Simulation summary

Within r2SCAN with HSE06 band edges, a TiAl<sub>2</sub>/c-BN(001) stack (remark: this method failed its lab check) is found to have a φ<sub>Bn</sub> of 2.80 eV and a φ<sub>Bp</sub> of 2.99 eV. Within r2SCAN+rVV10, BaB<sub>2</sub>O<sub>4</sub>(11-20) (R3c)/LaSeF(0001) (P6<sub>3</sub>/mmc) is found to have an interfacial work of separation of 1.31 J m⁻², a d<sub>min</sub> (film–substrate) of 2.49 Å and an interfacial dipole of -0.56 eV. Fm-3m HoAs(100) on Fm-3m TbAs(100) was studied in r2SCAN+rVV10, where its interfacial work of separation equals 1.87 J m⁻², its d<sub>min</sub> (film–substrate) equals 2.88 Å and its Φ(film) − Φ(substrate) equals 0.06 eV. Ag<sub>3</sub>AsS<sub>4</sub>(010) (Pmn2<sub>1</sub>)/SrAgP(0001) (P6<sub>3</sub>/mmc) was studied in r2SCAN+rVV10, where its interfacial work of separation equals 1.07 J m⁻², its d<sub>min</sub> (film–substrate) equals 2.82 Å and its interfacial dipole equals 3.19 eV. Within r2SCAN+rVV10, La<sub>2</sub>Si<sub>2</sub>O<sub>7</sub>(011) (P2<sub>1</sub>/c)/LaAlO<sub>3</sub>(10-14) (R-3c) is found to have an interfacial work of separation of 0.92 J m⁻², a d<sub>min</sub> (film–substrate) of 2.31 Å and an interfacial dipole of -1.77 eV. SnSe(010) (Cmcm)/RbNdSe<sub>2</sub>(10-11) (R-3m) was studied in r2SCAN+rVV10 with HSE06 band edges (remark: 4f levels left out), where its valence band offset of the film with respect to the substrate equals 1.48 eV and its conduction band offset of the film with respect to the substrate equals -0.54 eV. P63mc MgTe(11-20) on C2/m AlNbO4(20-1) was studied in r2SCAN+rVV10, where its interfacial work of separation equals 0.35 J m⁻², its d<sub>min</sub> (film–substrate) equals 2.00 Å and its interfacial dipole equals 0.67 eV. Within DFT (r2SCAN), the Mo<sub>3</sub>Ti/a-Al<sub>2</sub>O<sub>3</sub> interface (remark: a learned potential made the glass) is found to have an electrode work function (WF) after interface cleavage of 3.864 eV and an unrelaxed interfacial separation energy per unit area of 2.498 J m⁻².